Relaxed structures from a DFT study of these cases:
- solid Fe(C17H29)(P5) (C17H29 has SMILES CC(C)(C)c1cc(C(C)(C)C)[c-](C(C)(C)C)c1); molecular crystal
- gaseous Fe(C17H29)(P5) (C17H29 has SMILES CC(C)(C)c1cc(C(C)(C)C)[c-](C(C)(C)C)c1)

They can include metastable forms, forms that only their symmetry keeps from distorting, and reference structures, such as a clean host or a free molecule. Many lattices were held, and may come from another functional.

The crystal (Fe(C17H29)(P5)), relaxed in rev-vdW-DF2 with the lattice free:
{"group": "P2_1/c", "cell": {"a": 9.003, "b": 25.347, "c": 10.076, "beta": 115.76}, "sites": [["C", "4e", 0.0181, 0.7017, 0.3278], ["C", "4e", 0.0343, 0.5853, 0.0883], ["C", "4e", 0.0412, 0.5671, 0.2376], ["C", "4e", 0.0651, 0.2003, 0.3408], ["C", "4e", 0.1034, 0.744, 0.8715], ["C", "4e", 0.1064, 0.51, 0.2602], ["C", "4e", 0.1174, 0.199, 0.1167], ["C", "4e", 0.134, 0.0647, 0.2696], ["C", "4e", 0.1362, 0.6563, 0.4075], ["C", "4e", 0.1453, 0.6008, 0.3727], ["C", "4e", 0.2428, 0.6623, 0.5622], ["C", "4e", 0.2491, 0.5872, 0.8272], ["C", "4e", 0.2561, 0.5759, 0.5082], ["C", "4e", 0.3128, 0.6129, 0.6266], ["C", "4e", 0.3947, 0.5998, 0.7894], ["C", "4e", 0.492, 0.6464, 0.8849], ["C", "4e", 0.4943, 0.0509, 0.6773], ["Fe", "4e", 0.3832, 0.6349, 0.46], ["H", "4e", 0.0091, 0.7129, 0.8247], ["H", "4e", 0.0258, 0.7037, 0.1139], ["H", "4e", 0.034, 0.0129, 0.6597], ["H", "4e", 0.0546, 0.6276, 0.0824], ["H", "4e", 0.0635, 0.2019, 0.9957], ["H", "4e", 0.0868, 0.0752, 0.502], ["H", "4e", 0.0946, 0.0098, 0.8526], ["H", "4e", 0.1285, 0.0526, 0.1622], ["H", "4e", 0.1296, 0.5648, 0.0672], ["H", "4e", 0.1401, 0.1649, 0.3862], ["H", "4e", 0.1488, 0.2344, 0.3806], ["H", "4e", 0.1673, 0.7376, 0.9912], ["H", "4e", 0.1688, 0.622, 0.8097], ["H", "4e", 0.1732, 0.5549, 0.7579], ["H", "4e", 0.1878, 0.1619, 0.1487], ["H", "4e", 0.1941, 0.7388, 0.8264], ["H", "4e", 0.1989, 0.1026, 0.2997], ["H", "4e", 0.2051, 0.2319, 0.1638], ["H", "4e", 0.2082, 0.0353, 0.3528], ["H", "4e", 0.2368, 0.5086, 0.2801], ["H", "4e", 0.2643, 0.6994, 0.6225], ["H", "4e", 0.2916, 0.5345, 0.5191], ["H", "4e", 0.297, 0.5755, 0.9439], ["H", "4e", 0.3874, 0.0581, 0.7008], ["H", "4e", 0.4022, 0.1571, 0.637], ["H", "4e", 0.4136, 0.6816, 0.8665], ["H", "4e", 0.4383, 0.5163, 0.758], ["H", "4e", 0.4481, 0.0405, 0.5598], ["H", "4e", 0.4614, 0.136, 0.4975], ["P", "4e", 0.3297, 0.1402, 0.8737], ["P", "4e", 0.4045, 0.0786, 0.0336], ["P", "4e", 0.414, 0.694, 0.29], ["P", "4e", 0.4424, 0.6124, 0.2583], ["P", "4e", 0.4505, 0.2109, 0.9805]]}

A free molecule (17 C, 1 Fe, 29 H and 5 P atoms), relaxed in rev-vdW-DF2:
52
pbc="F F F"
H 3.175 -0.529 2.402
H 3.088 -1.944 3.476
H 1.988 -0.566 3.73
H -0.088 -2.135 3.562
H 1.105 -3.456 3.466
H -0.161 -3.322 2.228
H 1.532 -3.262 0.348
H 2.787 -3.539 1.59
H 2.945 -2.177 0.446
H -3.649 0.004 0.21
H -3.109 -1.69 0.108
H -4.129 -1.012 -1.17
H -3.466 0.553 -2.708
H -1.831 1.203 -2.884
H -2.86 1.72 -1.513
H -2.531 -1.715 -2.916
H -1.44 -2.383 -1.673
H -0.818 -1.221 -2.869
H -1.124 2.779 -1.821
H 0.092 3.734 -0.968
H 0.234 3.489 -2.723
H 2.205 2.795 -0.173
H 2.526 3.071 -1.901
H 2.996 1.525 -1.162
H 1.625 0.089 -2.729
H 1.531 1.637 -3.612
H 0.056 0.691 -3.32
H -1.313 -1.783 0.978
H 2.244 0.665 0.691
P -0.42 3.251 1.629
P 0.682 2.164 3.076
P -2.321 2.326 1.395
P -0.582 0.619 3.818
P -2.424 0.699 2.77
C 2.485 -1.177 2.964
C 0.517 -2.74 2.871
C 2.228 -2.764 1.042
C -3.305 -0.781 -0.478
C -2.572 0.869 -2.148
C -1.689 -1.477 -2.248
C -0.056 3.005 -1.776
C 2.225 2.311 -1.163
C 1.015 0.995 -2.881
C 1.464 -1.86 2.042
C -2.086 -0.314 -1.302
C 0.834 1.767 -1.552
C -0.604 -1.03 0.645
C 1.262 0.25 0.491
C 0.707 -0.871 1.175
C -0.856 -0.078 -0.406
C 0.348 0.749 -0.505
Fe -0.459 0.868 1.449
